Calculated properties

Crystal & Symmetry & Case & Theory & Result \\
\hline
Mo4SSe2Te5 & Cm & As substituting for Se (site 2 of 2), 1 in 4 & r2SCAN+rVV10 & lattice constant a 27.72 Å; lattice constant b 3.448 Å; lattice constant c 5.966 Å; mean distance from the doped site to its 3 nearest neighbours 2.519 Å; change in volume per atom -1.013 % \\
tetragonal LaCu$_2$Zn$_2$ & #139 & - & r2SCAN & lattice constant a 4.095 Å; lattice constant c 10.80 Å \\